interstitial H in amorphous InGaZnO4, 168-atom sample no. 4 by r²SCAN (remark: a learned potential made the glass; not checked against measurements; the RPA puts such levels lower in energy; the trap may ionise in a larger cell) => E_C − ε(+1/-1) with each charge state at its lowest-energy site -0.78 eV